We ran r2SCAN shifted to the HSE06 gap + spin-orbit coupling on In2CdPbBr6 (#99) and found that its n_o(589 nm) is 2.26 and its refractive index along the c axis at 589 nm is 2.31.
We ran r2SCAN shifted to the HSE06 gap on YVIr2Sb2 (Pmn21) and found that its refractive index along the a axis at 589 nm is 5.72, its index of refraction along b at a wavelength of 589 nm is 5.26 and its refractive index along the c axis at 589 nm is 5.58.
When MoInO4F (#12) is calculated with r2SCAN shifted to the HSE06 gap, the index of refraction at 3° to the a-axis for a wavelength of 589 nm is 1.81, the refractive index at 589 nm approximately along c* is 1.82 and the index of refraction along b at a wavelength of 589 nm is 1.85.
We ran r2SCAN shifted to the HSE06 gap + spin-orbit coupling on ScLi2CsI6 (#148) and found that its n_o(589 nm) is 1.98 and its refractive index along the c axis at 589 nm is 1.94.
We ran r2SCAN shifted to the HSE06 gap on GdBi2O4F (P4/mmm) and found that its n_o(589 nm) is 2.20 and its refractive index along the c axis at 589 nm is 2.25.
When C32H28N2S4 (#2) is calculated with r2SCAN+rVV10 shifted to the HSE06 gap, the 589 nm refractive index for polarization 39° off the c-axis is 1.77, the index of refraction at 43° to the a-axis for a wavelength of 589 nm is 1.87 and the refractive index at 589 nm for light polarized at 45° to b is 2.09.
In experiments on Na2HPO4 (nahpoite, P21/m), the refractive index is 1.49 (at 589 nm, least principal value). We ran r2SCAN shifted to the HSE06 gap on Na2HPO4 (#14) and found that its 589 nm refractive index for polarization 27° off the c-axis is 1.51, its index of refraction along b at a wavelength of 589 nm is 1.51 and its index of refraction at 53° to the a-axis for a wavelength of 589 nm is 1.56.
When Y2TmCs3S6 (#12) is calculated with r2SCAN+rVV10 shifted to the HSE06 gap, the refractive index at 589 nm normal to the ab plane is 2.22, the index of refraction along b at a wavelength of 589 nm is 2.28 and the refractive index along the a axis at 589 nm is 2.28.